Computed values

formula, space group, functional, remark, highest zone-center phonon [cm⁻¹]
monoclinic Mo8 Nb1 W2, "C2/m, No. 12", DFT-PBEsol, without LO-TO splitting, 259
trigonal Li1 Na1 S4 Ta2, "P-3m1, No. 164", DFT-PBEsol, without LO-TO splitting, 430
Mg2ZrRh, P4mm, PET-MAD-S 1.6 (machine-learned potential), doubtful: it relaxed to a cell whose proportions differ from the given one's by over 8%; without LO-TO splitting, 273
tetragonal Ag1 Au1 Ta1, "P4/nmm, No. 129", EAM (force field), without LO-TO splitting, 144
hexagonal Mo1 N2 Zn1, "P63/mmc, No. 194", DFT-PBEsol, without LO-TO splitting, 724
tetragonal Ag3 Hf2 Ni1, "P4mm, No. 99", DFT-PBEsol, without LO-TO splitting, 186
orthorhombic Pt3 Si4 Zr2, "Cmce, No. 64", SevenNet-l3i5 (machine-learned potential), without LO-TO splitting, 378
La3Pt2NiSn3, P-62m, PET-OMat-S (machine-learned potential), without LO-TO splitting, 179
tetragonal Co1 Pt3, "I4/mmm, No. 139", MACE-MPA-0 (machine-learned potential), without LO-TO splitting, 181
monoclinic Se5 Sr1 Y4, "C2/m, No. 12", DFT-PBEsol, without LO-TO splitting, 219
hexagonal Al2 Cu3 Ti1, "P63/mmc, No. 194", DFT-PBEsol, without LO-TO splitting, 337
trigonal Cu2 Se2 Sr1, "P-3m1, No. 164", MACE-MPA-0 (machine-learned potential), without LO-TO splitting, 167
tetragonal Ca1 Ni5 Sc4, "P4/mmm, No. 123", MACE-MPA-0 (machine-learned potential), without LO-TO splitting, 230
tetragonal Hf1 N4 Ti4, "I4/m, No. 87", DFT-PBEsol, without LO-TO splitting, 589
orthorhombic Ni5 P1 Pt6, "Immm, No. 71", DFT-PBEsol, without LO-TO splitting, 277
rhombohedral Co1 Ni2 Zn1, "R-3m, No. 166", DFT-PBEsol, without LO-TO splitting, 289
rhombohedral Ge2 V3 W3, "R32, No. 155", PET-OMat-S (machine-learned potential), without LO-TO splitting, 301
tetragonal Pd2 Zn5, "P4/mbm, No. 127", DFT-PBEsol, without LO-TO splitting, 237
tetragonal Si2 Ta2 V1, "P4/mbm, No. 127", DFT-PBEsol, without LO-TO splitting, 503
tetragonal Ga3 Rh2 Ru1, "P4/mmm, No. 123", DFT-PBEsol, without LO-TO splitting, 257
orthorhombic Ba3 Cu2 O5, "Immm, No. 71", DFT-PBEsol, without LO-TO splitting, 481
rhombohedral Ba1 Br1 P1 Sr1, "R3m, No. 160", DFT-PBEsol, without LO-TO splitting, 225
hexagonal Ga1 Ti1 Zn1, "P63/mmc, No. 194", PET-MAD-S 1.6 (machine-learned potential), without LO-TO splitting, 257
tetragonal Fe2 Nb1 V1, "P4/mmm, No. 123", DFT-PBEsol, without LO-TO splitting, 310
orthorhombic Ca2 O4 Zr1, "Pbam, No. 55", DFT-PBEsol, without LO-TO splitting, 640
monoclinic Ba2 Ca1 Sr6, "C2/m, No. 12", MACE-MPA-0 (machine-learned potential), without LO-TO splitting, 107
tetragonal Au1 Cu4 Y5, "P4/mmm, No. 123", DFT-PBEsol, without LO-TO splitting, 171
cubic Co1 Mo1 Ta1 Ti1, "F-43m, No. 216", SevenNet-0 (machine-learned potential), without LO-TO splitting, 180
tetragonal Ca1 Co1 Ge2 Ni1, "I-4m2, No. 119", PET-OMat-S (machine-learned potential), without LO-TO splitting, 262
rhombohedral C1 Hf6 Sn1, "R-3, No. 148", PET-OMAD-S (machine-learned potential), without LO-TO splitting, 602
trigonal Ga1 Ge1 Sb1 Se1, "P3m1, No. 156", optB86b-vdW, doubtful: it relaxed to a cell whose proportions differ from the given one's by over 8%; without LO-TO splitting, 277
tetragonal Ca1 Ge1 Pt1 Si2, "I4mm, No. 107", DFT-PBEsol, without LO-TO splitting, 350